Computed values

According to r2SCAN, a Ga atom (bonded to 4 O; to 5 O without the defect; 2.29 Å from the defect) at an O vacancy (charge +2; the missing O was bonded to 4 Ga; nearest metals Ga at 2.1 Å, Ga at 2.2 Å, Ga at 2.3 Å, Ga at 2.5 Å and Ga at 3.4 Å) in non-crystalline Ga2O3 (remark: such values missed their lab check; a learned potential made the glass) has a ⁷¹Ga quadrupolar coupling constant C_Q of -22.9 MHz and an asymmetry parameter of the nuclear quadrupole interaction of 0.41.

At the HSE06 on r2SCAN geometries level, a Ga atom (bonded to 5 O; to 4 O without the defect; 3.50 Å from the defect) at an O vacancy holding two H (charge 0; as two H on metals; the missing O was bonded to 3 Ga; nearest metals Ga at 1.7 Å, Ga at 1.9 Å, Ga at 2.1 Å, Zn at 2.9 Å and Ga at 3.0 Å) in amorphous Ga-Zn oxide (Ga:Zn = 5:1) (remark: such values missed their lab check; a learned potential made the glass) shows a ⁷¹Ga quadrupolar coupling constant C_Q of 19.0 MHz.

At the LAK on r2SCAN geometries level, a Ga atom (bonded to 4 O; 3.53 Å from the defect) at an O vacancy with one H 2.0 Å away (charge -1; as H on metal; the missing O was bonded to 2 Ga and 2 Zn; the metals nearest to the vacant site are Ga at 1.5 Å, Zn at 1.6 Å, Ga at 2.0 Å, Zn at 2.7 Å and Zn at 2.8 Å) in amorphous ternary oxide containing gallium and zinc in a mole ratio of 2 to 1 (remark: such values missed their lab check; a learned potential made the glass; metals trap two of the electrons) shows a ⁷¹Ga quadrupolar coupling constant C_Q of -21.8 MHz.

According to r2SCAN, a Ga atom (with a share of the trapped electrons; neighbours O at 1.90, 1.92 and 1.94 Å; nearest metal In at 2.65 Å; 1.74 Å from the defect) at an O vacancy with one H 3.2 Å away (charge -1; as H on metal; the missing O was bonded to 1 In and 2 Ga; the metals nearest to the vacant site are In at 1.7 Å, Ga at 1.7 Å, Ga at 2.2 Å, Ga at 2.6 Å and Ga at 3.5 Å) in amorphous ternary oxide containing indium and gallium in a mole ratio of 1 to 1 (remark: such values missed their lab check; a learned potential made the glass; metals trap two of the electrons, and in HSE06 such forms are almost never as stable as charge +1; includes a lasting rearrangement of the glass) has a ⁷¹Ga quadrupolar coupling constant C_Q of -24.8 MHz and an asymmetry parameter of the nuclear quadrupole interaction of 0.54.

According to HSE06 on r2SCAN geometries, a Ga atom (bonded to 5 O; 3.80 Å from the defect) at an O vacancy with one H 2.9 Å away (charge -1; as H on metal; the missing O was bonded to 1 In, 1 Ga and 2 Zn; the metals nearest to the vacant site are Ga at 1.7 Å, In at 1.9 Å, Zn at 2.2 Å, Zn at 2.3 Å and In at 3.6 Å) in amorphous In-Ga-Zn-O (In:Ga:Zn = 3:2:1) (remark: such values missed their lab check; a learned potential made the glass; it may ionize in a larger cell; metals trap two of the electrons, and in HSE06 such forms are almost never as stable as charge +1) has a ⁷¹Ga quadrupolar coupling constant C_Q of 10.9 MHz.

At the LAK on r2SCAN geometries level, a Ga atom (bonded to 4 O at 1.81 to 1.88 Å) (the higher in coupling of 2 such) in amorphous ternary oxide containing gallium and zinc in a mole ratio of 1 to 2 (melt-quench model no. 3, without defects) (remark: such values missed their lab check; a learned potential made the glass) shows a ⁷¹Ga quadrupolar coupling constant C_Q of 12.1 MHz.

At the LAK on r2SCAN geometries level, a Ga atom (bonded to 4 O; 3.36 Å from the defect) at an O vacancy holding two H (charge +2; as one H on metal and a hydroxyl; the missing O was bonded to 2 Ga and 1 Zn; nearest metals Ga at 1.7 Å, Ga at 1.9 Å, Zn at 2.3 Å, Zn at 2.7 Å and Ga at 3.4 Å) in amorphous Ga-Zn oxide (Ga:Zn = 1:1) (remark: such values missed their lab check; a learned potential made the glass) shows a ⁷¹Ga quadrupolar coupling constant C_Q of 23.9 MHz.

At the r2SCAN level, a Ga atom (bonded to 4 O; 3.89 Å from the defect) at an O vacancy holding one H (charge -1; as H on metal; the missing O was bonded to 2 In and 1 Zn; nearest metals In at 1.8 Å, In at 1.9 Å, Zn at 2.2 Å, Ga at 3.3 Å and Zn at 3.5 Å) in amorphous InGaZnO4 (cooled at 3 K/ps) (remark: such values missed their lab check; a learned potential made the glass; it may ionize in a larger cell; metals trap two of the electrons, and in HSE06 such forms are almost never as stable as charge +1) shows a ⁷¹Ga quadrupolar coupling constant C_Q of -9.0 MHz and an asymmetry parameter of the nuclear quadrupole interaction of 0.19.